Simulation summary

RbPtO6I [P312], on the lattice of KPtO6I by DFT (PBEsol) => static dielectric constant 7.0